DFT results

compound  system  theory  remark  ε̄_d(maj) − EV of the V d level in the conduction band, majority spin [eV]  Ed,min − EV for the majority-spin V d level in the conduction band [eV]  top of the majority-spin V d level in the conduction band above the valence band edge [eV]  occupancy of the V d level in the conduction band, majority spin [%]  V-projected weight of the spin-majority V d states in the conduction band [%]
c-Ge (Fd-3m) at a substitutional V doping level of 6.8×10²⁰ cm⁻³ (atomic fraction 1.56%)  periodic array of neutral dopants, at the undoped r2SCAN lattice, no spin-orbit coupling, conduction band edge taken at L  DFT-r2SCAN  not checked against measurements  1.02  0.65  1.40  0.0  45